We ran r²SCAN on an In atom (bonded to 5 O; 2.64 Å from the defect) at interstitial H (charge -1; as a hydroxyl; nearest metals In at 2.6 Å, In at 2.7 Å, In at 2.7 Å, In at 3.0 Å and In at 3.1 Å) in amorphous ternary oxide containing indium and zinc in a mole ratio of 5 to 1 (remark: such values missed their lab check, which had only other elements; a learned potential made the glass; it may ionize in a larger cell; metals trap two of the electrons, and in HSE06 such forms are almost never as stable as charge +1; includes a lasting rearrangement of the glass) and found that its ¹¹⁵In C_Q is -230 MHz and its quadrupolar asymmetry is 0.85. When an In atom (bonded to 4 O; to 5 O without the defect; 2.47 Å from the defect) at an O vacancy (charge 0; the missing O was bonded to 4 In; nearest metals In at 2.0 Å, In at 2.1 Å, In at 2.5 Å, In at 2.7 Å and Ga at 3.4 Å) in amorphous In-Ga-Zn-O (In:Ga:Zn = 4:1:1) is calculated with LAK on r2SCAN geometries (remark: such values missed their lab check, which had only other elements; a learned potential made the glass), the ¹¹⁵In C_Q is -260 MHz. We ran r2SCAN with semicore states on an In atom (bonded to 5 O at 2.05 to 2.14 Å) in amorphous In-Ga oxide (In:Ga = 3:1) (defect-free, quenched sample 8) (remark: such values missed their lab check, which had only other elements; a learned potential made the glass) and found that its ¹¹⁵In C_Q is -125 MHz. When an In atom (bonded to 5 O; 3.66 Å from the defect) at an O vacancy with one H 2.9 Å away (charge -1; as H on metal; the missing O was bonded to 4 Zn; the metals nearest to the vacant site are Zn at 1.1 Å, Zn at 1.6 Å, Zn at 2.2 Å, Zn at 3.2 Å and Zn at 3.3 Å) in amorphous In-Ga-Zn-O (In:Ga:Zn = 1:1:4) is calculated with r²SCAN (remark: such values missed their lab check, which had only other elements; a learned potential made the glass; metals trap two of the electrons, and in HSE06 such forms are almost never as stable as charge +1; includes a lasting rearrangement of the glass), the ¹¹⁵In C_Q is -240 MHz and the quadrupolar asymmetry is 0.54. When an In atom (bonded to 6 O at 2.07 to 2.53 Å) in amorphous In-Ga oxide (In:Ga = 1:2) (defect-free, quenched sample 4) is calculated with LAK on r2SCAN geometries (remark: such values missed their lab check, which had only other elements; a learned potential made the glass), the ¹¹⁵In C_Q is -164 MHz. When an In atom (bonded to 5 O at 2.04 to 2.21 Å) in amorphous ternary oxide containing indium and zinc in a mole ratio of 1 to 3 (defect-free quenched configuration #5) is calculated with LAK on r2SCAN geometries (remark: such values missed their lab check, which had only other elements; a learned potential made the glass; the sign means little, as η is near 1), the ¹¹⁵In C_Q is 292 MHz. When an In atom (bonded to 6 O at 2.11 to 2.26 Å) in amorphous ternary oxide containing indium and gallium in a mole ratio of 2 to 1 (defect-free quenched configuration #8) is calculated with r2SCAN with semicore states (remark: such values missed their lab check, which had only other elements; a learned potential made the glass), the ¹¹⁵In C_Q is 130 MHz. We ran r²SCAN on an In atom (bonded to 6 O; 2.71 Å from the defect) at interstitial H (charge +1; as a hydroxyl; nearest metals In at 2.5 Å, In at 2.6 Å, Ga at 2.6 Å, Zn at 2.7 Å and In at 2.7 Å) in amorphous In-Ga-Zn-O (In:Ga:Zn = 2:1:3) (remark: such values missed their lab check, which had only other elements; a learned potential made the glass) and found that its ¹¹⁵In C_Q is 208 MHz and its quadrupolar asymmetry is 0.86.